Crystal  Symmetry  Method  Result
Ba1 N4 Sr2 W1  Pmn21, #31  r²SCAN  Vzz at the Ba nucleus -6.16 ×10²¹ V/m²; Ba quadrupolar asymmetry parameter ηQ 0.83; absolute value of the nuclear quadrupole coupling constant of barium 35.1 MHz; highest nuclear quadrupole resonance frequency of barium 19.5 MHz; Vzz at the Sr nucleus 3.90 ×10²¹ V/m²; Sr quadrupolar asymmetry parameter ηQ 0.18
Ca1 Cu2 P4  Fddd, #70  r²SCAN  Vzz at the Ca nucleus 2.96 ×10²¹ V/m²; Ca quadrupolar asymmetry parameter ηQ 0.56; absolute value of the nuclear quadrupole coupling constant of calcium 2.92 MHz; highest nuclear quadrupole resonance frequency of calcium 0.605 MHz; Vzz at the Cu nucleus 1.87 ×10²¹ V/m²; Cu quadrupolar asymmetry parameter ηQ 0.75
Ag1 Au1 Sn3  C2/c, #15  r²SCAN  Vzz at the Ag nucleus 2.98 ×10²¹ V/m²; Ag quadrupolar asymmetry parameter ηQ 0.60
Ge1 I6 Sn2  P-31m, #162  r2SCAN+rVV10  Vzz at the I nucleus 4.22 ×10²¹ V/m²; I quadrupolar asymmetry parameter ηQ 0.85; absolute value of the nuclear quadrupole coupling constant of iodine 70.2 MHz; highest nuclear quadrupole resonance frequency of iodine 19.0 MHz
O12 Re1 Sc6  R-3, #148  r²SCAN  Vzz at the Sc nucleus -5.61 ×10²¹ V/m²; Sc quadrupolar asymmetry parameter ηQ 0.54; absolute value of the nuclear quadrupole coupling constant of scandium 29.9 MHz; highest nuclear quadrupole resonance frequency of scandium 6.21 MHz; Vzz at the Re nucleus -22.6 ×10²¹ V/m²; Re quadrupolar asymmetry parameter ηQ 0.00
Ge3 La1 Pt2  I4/mmm, #139  r²SCAN  Vzz at the La nucleus 0.58 ×10²¹ V/m²; La quadrupolar asymmetry parameter ηQ 0.00; absolute value of the nuclear quadrupole coupling constant of lanthanum 2.91 MHz; highest nuclear quadrupole resonance frequency of lanthanum 0.623 MHz
Cu1 Pt3 Sc2 Si4  P-4m2, #115  r²SCAN  Vzz at the Sc nucleus 2.14 ×10²¹ V/m²; Sc quadrupolar asymmetry parameter ηQ 0.10; absolute value of the nuclear quadrupole coupling constant of scandium 11.4 MHz; highest nuclear quadrupole resonance frequency of scandium 2.44 MHz; Vzz at the Cu nucleus 0.76 ×10²¹ V/m²; Cu quadrupolar asymmetry parameter ηQ 0.00
Au1 Ca1 Cu1  P-6m2, #187  r²SCAN  Vzz at the Ca nucleus -1.01 ×10²¹ V/m²; Ca quadrupolar asymmetry parameter ηQ 0.00; absolute value of the nuclear quadrupole coupling constant of calcium 0.996 MHz; highest nuclear quadrupole resonance frequency of calcium 0.213 MHz; Vzz at the Cu nucleus 5.00 ×10²¹ V/m²; Cu quadrupolar asymmetry parameter ηQ 0.00
HgZnS2  Pnma  r2SCAN+rVV10  Vzz at the Zn nucleus 2.24 ×10²¹ V/m²; Zn quadrupolar asymmetry parameter ηQ 0.64; absolute value of the nuclear quadrupole coupling constant of zinc 6.61 MHz; highest nuclear quadrupole resonance frequency of zinc 1.86 MHz
C12H9Cl4NO2  P-1, #2  r2SCAN+rVV10  Vzz at the N nucleus -6.69 ×10²¹ V/m²; N quadrupolar asymmetry parameter ηQ 0.10; absolute value of the nuclear quadrupole coupling constant of nitrogen 3.31 MHz; highest nuclear quadrupole resonance frequency of nitrogen 2.56 MHz
Pt8ZnAl2  C2/m  r²SCAN  Vzz at the Zn nucleus -4.66 ×10²¹ V/m²; Zn quadrupolar asymmetry parameter ηQ 0.02; absolute value of the nuclear quadrupole coupling constant of zinc 13.8 MHz; highest nuclear quadrupole resonance frequency of zinc 4.13 MHz; Vzz at the Al nucleus -1.53 ×10²¹ V/m²; Al quadrupolar asymmetry parameter ηQ 0.17
ordered Cs2Ga2.5Al0.5  C2, #5  r²SCAN  Vzz at the Al nucleus -2.55 ×10²¹ V/m²; Al quadrupolar asymmetry parameter ηQ 0.55; absolute value of the nuclear quadrupole coupling constant of aluminum 9.03 MHz; highest nuclear quadrupole resonance frequency of aluminum 2.57 MHz